Calculated properties

Q: What does GGA-PBE give for SrAgSi₃ in I4mm?
A: The density ρ is 4.646 g cm⁻³, the average nearest-neighbor distance ⟨dNN⟩ is 2.696 Å, the unit-cell parameter a is 4.397 Å, the c-axis lattice parameter is 10.34 Å and the mean distance between the silver site and the 5 closest atoms is 2.582 Å.

Task: estimate the r²SCAN result for CdBe₄S₅ in R3m.
Answer: density ρ 3.132 g cm⁻³, average nearest-neighbor distance ⟨dNN⟩ 2.136 Å, unit-cell parameter a 3.553 Å, c-axis lattice parameter 44.92 Å and mean distance between the beryllium site and the 4 closest atoms 2.146 Å

Task: estimate the GGA-PBEsol result for EuSnO2Cl2 in P4mm.
Answer: density ρ 6.044 g cm⁻³, average nearest-neighbor distance ⟨dNN⟩ 2.463 Å, unit-cell parameter a 3.793 Å, c-axis lattice parameter 7.136 Å and mean distance between the tin site and the 4 closest atoms 2.136 Å

Task: estimate the r²SCAN+D3(BJ) result for Ga₄Te₃Se in P3̄m1 (P-3m1 order with 17% unlike pairs).
Answer: density ρ 5.306 g cm⁻³, average nearest-neighbor distance ⟨dNN⟩ 2.521 Å, unit-cell parameter a 3.998 Å and c-axis lattice parameter 33.49 Å

Q: What does GGA-PBEsol give for SnGe₃SSe₂Te in Pmm2?
A: The density ρ is 5.734 g cm⁻³, the average nearest-neighbor distance ⟨dNN⟩ is 2.698 Å, the unit-cell parameter a is 3.988 Å, the unit-cell parameter b is 5.737 Å, the c-axis lattice parameter is 8.279 Å and the mean distance between the germanium site and the 6 closest atoms is 2.863 Å.

Task: estimate the r²SCAN result for CdHgZnTe₃ in P3m1.
Answer: density ρ 6.372 g cm⁻³, average nearest-neighbor distance ⟨dNN⟩ 2.746 Å, unit-cell parameter a 4.530 Å, c-axis lattice parameter 22.33 Å and mean distance between the tellurium site and the 4 closest atoms 2.782 Å

Task: estimate the GGA-PBEsol result for GaN (gallium(III) nitride) in P6̄m2 (at 10 GPa).
Answer: density ρ 7.318 g cm⁻³, average nearest-neighbor distance ⟨dNN⟩ 2.123 Å and d_min(Ga–any atom) 2.123 Å
When GaN (P63mc) at ambient pressure is measured, the density is 6.087 g/cm³.

Task: estimate the GGA-PBEsol result for CsCl-type CaCd.
Answer: density ρ 4.728 g cm⁻³, average nearest-neighbor distance ⟨dNN⟩ 3.264 Å, unit-cell parameter a 3.769 Å and mean distance between the cadmium site and the 8 closest atoms 3.264 Å
In the lab, CaCd (Pm-3m) shows a = 3.83 Å (bcc).

Task: estimate the rev-vdW-DF2 result for MnTe2 in P63/mmc.
Answer: density ρ 6.854 g cm⁻³, average nearest-neighbor distance ⟨dNN⟩ 2.676 Å, unit-cell parameter a 3.661 Å, c-axis lattice parameter 12.95 Å and d_min(Mn–any atom) 2.676 Å
Experiment gives MnTe2 (Pa-3) a density of 6.15 g/cm³ (from lattice constant).

Q: What does GGA-PBE give for TiMoRe2 in Fm-3m (-1% biaxial strain in the (110) plane)?
A: The density ρ is 14.22 g cm⁻³, the average nearest-neighbor distance ⟨dNN⟩ is 2.678 Å, the shortest Mo nearest-neighbour distance is 2.679 Å, the maximum distance from Mo to its first-shell neighbors is 2.711 Å and the perpendicular strain ε⊥ along the (110) normal is 0.815 %.

Q: What does GGA-PBEsol give for Ti3NbSi8 in C222?
A: The density ρ is 4.566 g cm⁻³, the average nearest-neighbor distance ⟨dNN⟩ is 2.530 Å, the unit-cell parameter a is 8.217 Å, the unit-cell parameter b is 8.542 Å, the c-axis lattice parameter is 4.780 Å and the mean distance between the niobium site and the 10 closest atoms is 2.686 Å.

Q: What does GGA-PBEsol give for GeO₂ (germanium oxide) in Fddd?
A: The density ρ is 3.500 g cm⁻³, the average nearest-neighbor distance ⟨dNN⟩ is 1.731 Å, the unit-cell parameter a is 5.023 Å, the unit-cell parameter b is 10.16 Å, the c-axis lattice parameter is 15.55 Å and the mean distance between the germanium site and the 4 closest atoms is 1.736 Å.
When GeO2 (phase not stated) is measured, the density is 4.28 g/cm³.